Computed values

Calculations on ZnAg$_{2}$La (No. 166) with N12 yield a density of states within about 0.2 eV of the Fermi energy of 0.768 states/eV per atom and an average Fermi velocity of 4.279 10⁵ m/s.
With GGA-PBEsol, we obtain for PdAg5 (Cmmm) (+2.4% biaxial strain in the (100) plane, other dimensions held) a density of states within about 0.2 eV of the Fermi energy of 0.279 states/eV per atom, an E$_{strain}$ of 14.81 meV per atom and an average in-plane stress (σ$_{xx}$ + σ$_{yy}$)/2 (tensile > 0) of 5.701 GPa.
Calculations on Zr$_{2}$CO (No. 166) (uniaxial [0001] strain of +1%) with AM05 yield a density of states within about 0.2 eV of the Fermi energy of 0.296 states/eV per atom, an average Fermi velocity of 6.690 10⁵ m/s, an E$_{strain}$ of 0.783 meV per atom and an axial stress under uniaxial loading (tensile positive) of 2.410 GPa.
With GGA-PBEsol, we obtain for Co2PdSn4 (R-3m) (+2.25% biaxial strain in the (0001) plane, other dimensions held) a density of states within about 0.2 eV of the Fermi energy of 0.662 states/eV per atom, an E$_{strain}$ of 14.88 meV per atom and an average in-plane stress (σ$_{xx}$ + σ$_{yy}$)/2 (tensile > 0) of 5.352 GPa.
Calculations on Pt$_{5}$Ru (No. 65) (with the lattice vectors of RuIr$_{5}$) with LDA yield a density of states within about 0.2 eV of the Fermi energy of 1.432 states/eV per atom.
With HSE, we obtain for Zn$_{2}$Co$_{3}$Hf (No. 123) (remark: doubtful: the cell isn't fully relaxed) a density of states within about 0.2 eV of the Fermi energy of 0.286 states/eV per atom, an electron spin polarization in an energy window around E$_{F}$ of 0.17 % and a highest spin moment of any atom of 2.018 μB.
With optB88-vdW, we obtain for AgIrW$_{2}$ (No. 47) a density of states within about 0.2 eV of the Fermi energy of 0.581 states/eV per atom and an average Fermi velocity of 4.447 10⁵ m/s.
With WC, we obtain for L12 ZnPt3 (Pm-3m) (remark: doubtful) a density of states within about 0.2 eV of the Fermi energy of 0.922 states/eV per atom and an average Fermi velocity of 3.986 10⁵ m/s.